Computed values

* Si0.5Ge0.5(100)(2×1) with one H at each end of every dimer, after taking up 2.4 × 10¹⁴ HF/cm², recoil ejection of SiH2 from the surface, SiH2 with 2 Si-Ge bonds to the surface given 5.216 eV of translational energy straight out along the normal, its Si starting 2.95 Å under the highest atom, single run in a 1.22 nm² cell at 0 K: r²SCAN molecular dynamics kinetic energy of the SiH2 along the normal (at 10.3 fs) 4.19 eV, kinetic energy of the SiH2 along the normal (at 20.8 fs) 2.59 eV, kinetic energy of the SiH2 along the normal (at 34.3 fs) 1.23 eV, kinetic energy of the SiH2 along the normal (at 55.3 fs) 0.63 eV, kinetic energy of the SiH2 along the normal (at 83.8 fs) 0.40 eV, kinetic energy of the SiH2 along the normal (at 115.3 fs) 0.41 eV